DFT results

- Li4CoSn2S7 in C2: optB86b-vdW (remark: doubtful: it includes the strain energy of another functional's geometry) formation energy -0.90 eV/atom
- CsRbBi2O5 in P1: MS-PBEl (remark: doubtful) hole mass (harmonic mean over directions) 1.166 m_e
- RbKSrCr2O8 in R3m, +3% biaxial strain in the (0001) plane: r2SCAN meta-GGA (remark: doubtful) hole mass (harmonic mean over directions) 3.282 m_e
- Zr4IrZn3 in Pmmm: r2SCAN meta-GGA (remark: doubtful: it relaxed to a cell whose proportions differ from the given one's by over 8%) calculated band gap 0.00 eV